Simulation summary

compound & theory & formation energy [eV/atom] & experiment \\
\hline
orthorhombic BrTl & r²SCAN+rVV10 & -0.9 & BrTl (Pm-3m): formation enthalpy -0.8975 eV/atom (298.15 K) \\